Computed values

cubic gallium phosphide, platinum substitutional on gallium, charge +1, spin 1, about Cs symmetry, nucleus: P with 4 Ga at 2.36 Å, 5.95 Å from the atom with the most spin, mean of 2 alike by r2SCAN on HSE06 geometries (remark: the ground state is unsure; the isotropic part lacks core polarization) -> isotropic ³¹P hyperfine coupling constant 27.1 MHz, ³¹P anisotropic hyperfine coupling constant b (A∥ = a + 2b) 5.21 MHz